First-principles data

Mg3Pd [P6_3cm] was studied in DFT-r2SCAN, where its ratio of absorption cross-section to particle volume for a small sphere suspended in water at wavelengths of 400 to 700 nm equals 24 μm²/μm³ and its ratio of absorption cross-section to particle volume for a small sphere suspended in water at wavelengths of 700 to 1350 nm equals 2.9 μm²/μm³. Within r2SCAN+rVV10, PdAu2Sb6 [P-31m] is found to have a ratio of absorption cross-section to particle volume for a small sphere suspended in water at wavelengths of 400 to 700 nm of 12 μm²/μm³ and a ratio of absorption cross-section to particle volume for a small sphere suspended in water at wavelengths of 700 to 1350 nm of 3.5 μm²/μm³. Y3RhIn3Sn2 [P-62m] was studied in DFT-r2SCAN, where its ratio of absorption cross-section to particle volume for a small sphere suspended in water at wavelengths of 400 to 700 nm equals 11 μm²/μm³ and its ratio of absorption cross-section to particle volume for a small sphere suspended in water at wavelengths of 700 to 1350 nm equals 3.5 μm²/μm³. Within DFT-r2SCAN, SrMg2In2 [P4/nmm] is found to have a ratio of absorption cross-section to particle volume for a small sphere suspended in water at wavelengths of 400 to 700 nm of 17 μm²/μm³ and a ratio of absorption cross-section to particle volume for a small sphere suspended in water at wavelengths of 700 to 1350 nm of 6.9 μm²/μm³.